First-principles data

When ordered Ta₀.₅Nb₀.₅AsO₅ [Pm] (same cell size and shape as TaNbV₂O₁₀) is calculated with PBE, the mean distance to the nearest neighbour is 1.806 Å and the mean distance from the As site to its 5 nearest neighbours is 1.867 Å.
When Ba2PbGeO6 [P4/mmm] (on the lattice of Ba2PbSnO6) is calculated with r²SCAN, the mean distance to the nearest neighbour is 2.202 Å and the mean distance from the Ge site to its 6 nearest neighbours is 2.001 Å.
We ran PBE on ordered Ba₀.₅Ca₀.₅RuO₃ [Imm2] (same cell size and shape as BaSrRu₂O₆) and found that its mean distance to the nearest neighbour is 2.119 Å and its mean distance from the Ca site to its 12 nearest neighbours is 2.836 Å.
When TaNb2WC2 [P3m1] (-3% biaxial strain in the (0001) plane, other dimensions held) is calculated with PBE, the mean distance to the nearest neighbour is 2.140 Å, the shortest distance from W to its first shell of neighbours is 2.110 Å and the longest distance from W to its first shell of neighbours is 2.110 Å.
When CuGaO2 [Cmc21] (+1.5% biaxial strain in the (001) plane, other dimensions held) is calculated with rev-vdW-DF2, the mean distance to the nearest neighbour is 1.901 Å, the shortest distance from Ga to its first shell of neighbours is 1.845 Å and the longest distance from Ga to its first shell of neighbours is 2.022 Å.
We ran PBEsol on BiSb [P2/c] (+1% biaxial strain in the (001) plane, other dimensions held) and found that its mean distance to the nearest neighbour is 2.972 Å, its shortest distance from Sb to its first shell of neighbours is 2.934 Å and its longest distance from Sb to its first shell of neighbours is 3.501 Å.
When ordered Ga₀.₇₅Al₀.₂₅P₀.₂₅Sb₀.₇₅ [P3m1] (same cell size and shape as Ga₃AlAsSb₃) is calculated with PBE, the mean distance to the nearest neighbour is 2.597 Å and the mean distance from the P site to its 4 nearest neighbours is 2.542 Å.
When AlP [R-3m] (same cell size and shape as GaP) is calculated with PBE, the mean distance to the nearest neighbour is 2.305 Å and the mean distance from the Al site to its 4 nearest neighbours is 2.431 Å.
When Ti6CN5 [P2/m] (+3.38% shear strain between [010] and [100]) is calculated with PBEsol, the mean distance to the nearest neighbour is 2.086 Å, the shortest distance from Ti to its first shell of neighbours is 2.077 Å and the longest distance from Ti to its first shell of neighbours is 2.150 Å.
When GeNi₄O₈Ti [F-43m] (+2.25% (111) biaxial strain, out-of-plane dimension fixed) is calculated with PBEsol, the mean distance to the nearest neighbour is 1.901 Å, the shortest distance from Ge to its first shell of neighbours is 1.822 Å and the longest distance from Ge to its first shell of neighbours is 1.827 Å.
When h-Al₂Ti (+1.8% [010]/[100] shear strain) is calculated with r²SCAN, the mean distance to the nearest neighbour is 2.701 Å, the shortest distance from Al to its first shell of neighbours is 2.683 Å and the longest distance from Al to its first shell of neighbours is 2.884 Å.
When a 2D sheet of SSeW (uniaxial strain of +2.25% parallel to the shortest primitive vector) is calculated with PBE, the mean distance to the nearest neighbour is 2.461 Å, the height between the outermost atoms is 3.447 Å, the shortest distance from W to its first shell of neighbours is 2.412 Å, the longest distance from W to its first shell of neighbours is 2.576 Å and the transverse strain in the plane is -0.433 %.
We ran PBEsol on MgSe₃Te₃Zn₅ [P3m1] (+1.12% [11-20]/[0001] shear strain) and found that its mean distance to the nearest neighbour is 2.500 Å, its shortest distance from Se to its first shell of neighbours is 2.438 Å and its longest distance from Se to its first shell of neighbours is 2.554 Å.
When C₃Ta₂Zr [C2/m] (+2.25% (001) biaxial strain, out-of-plane dimension fixed) is calculated with PBEsol, the mean distance to the nearest neighbour is 2.266 Å, the shortest distance from Ta to its first shell of neighbours is 2.243 Å and the longest distance from Ta to its first shell of neighbours is 2.298 Å.
We ran PBEsol on HgTe [Fm-3m] (same cell size and shape as PbTe) and found that its mean distance to the nearest neighbour is 3.223 Å and its mean distance from the Hg site to its 6 nearest neighbours is 3.223 Å.
We ran PBE on SrSn2Si2 [P-3m1] (on the lattice of SrAl2Si2) and found that its mean distance to the nearest neighbour is 2.666 Å and its mean distance from the Sn site to its 4 nearest neighbours is 2.649 Å.
When Ni₃PtSi₄ [R3] (-4.5% (0001) biaxial strain, out-of-plane dimension fixed) is calculated with PBE, the mean distance to the nearest neighbour is 2.327 Å, the shortest distance from Pt to its first shell of neighbours is 2.414 Å and the longest distance from Pt to its first shell of neighbours is 2.767 Å.
When Pb4Zr2Sb2O13 [Imm2] (-3.6% uniaxial strain along [100], other dimensions held) is calculated with r²SCAN, the mean distance to the nearest neighbour is 2.066 Å, the shortest distance from O to its first shell of neighbours is 1.953 Å and the longest distance from O to its first shell of neighbours is 2.314 Å.
When SiGe [Ama2] (+3% shear strain between [001] and [010]) is calculated with PBE, the mean distance to the nearest neighbour is 2.401 Å, the shortest distance from Si to its first shell of neighbours is 2.367 Å and the longest distance from Si to its first shell of neighbours is 2.473 Å.
We ran PBEsol on In2Ga2As3Sb [R3m] (+1.5% uniaxial strain along [0001], other dimensions held) and found that its mean distance to the nearest neighbour is 2.561 Å, its shortest distance from As to its first shell of neighbours is 2.483 Å and its longest distance from As to its first shell of neighbours is 2.638 Å.
We ran PBEsol on Au₄Li₁₂O₁₁S [Amm2] (under uniaxial strain of +1.5% in the [010] direction, other dimensions fixed) and found that its mean distance to the nearest neighbour is 1.955 Å, its shortest distance from Au to its first shell of neighbours is 1.986 Å and its longest distance from Au to its first shell of neighbours is 2.242 Å.
When BrSSb [Pnma] (+2.25% (001) biaxial strain, out-of-plane dimension fixed) is calculated with PBE+D3(BJ), the mean distance to the nearest neighbour is 2.650 Å, the shortest distance from Sb to its first shell of neighbours is 2.504 Å and the longest distance from Sb to its first shell of neighbours is 2.942 Å.
When CrHfN [Cmmm] (+3.38% [100]/[001] shear strain) is calculated with PBE, the mean distance to the nearest neighbour is 2.036 Å, the shortest distance from Hf to its first shell of neighbours is 2.220 Å and the longest distance from Hf to its first shell of neighbours is 2.224 Å.
When GeSi₂W₅ [Ima2] (+2.4% (100) biaxial strain, out-of-plane dimension fixed) is calculated with PBEsol, the mean distance to the nearest neighbour is 2.558 Å, the shortest distance from W to its first shell of neighbours is 2.474 Å and the longest distance from W to its first shell of neighbours is 3.350 Å.